Calculated properties

When AlH(acetylacetonate) adsorbed on Al/Rh-terminated RhAl(110) (acac: acetylacetonate) is calculated with rev-vdW-DF2 (remark: this method missed its lab check), the formation energy taking Al(s), CH$_{4}$(g), H$_{2}$O(g) and H$_{2}$(g) as the reference states is 1.49 eV. We ran r2SCAN+rVV10 on La-doped wurtzite GaN with La on 8.33% of cation sites (0 GPa, one Ga$_{44}$La$_{4}$N$_{48}$ quasirandom supercell, lowest of the unconstrained ferroelectric switching paths found, 48 formula units) (remark: not checked against measurements) and found that its polarization reversal barrier is 88.3 meV per formula unit.